Calculated properties

With DFT-r2SCAN, we obtain for cubic Au2Bi intermetallic (space group Fd-3m, no. 227) a plasma energy ħω_p of 4.4 eV, a ⟨v_F²⟩^(1/2) of 0.87 ×10⁶ m/s, a N_↑(EF) + N_↓(EF) of 0.21 per eV per atom, a dimensionless electron–phonon coupling (EPC) strength λ of 1.08, a transport EPC parameter of 1.10 and a phonon energy at which the cumulative transport electron-phonon coupling reaches half its total of 3.5 meV.
Calculations on tetragonal lanthanum manganese silicide LaMnSi (space group P4/nmm, no. 129) with DFT-PBEsol yield a Drude plasma frequency for carriers of each spin separately of 1.1 eV, a density of states at the Fermi level per spin of 0.31 per eV per atom, a λep in each spin channel of 0.52 and a spin-resolved λtr (either spin channel) of 0.52.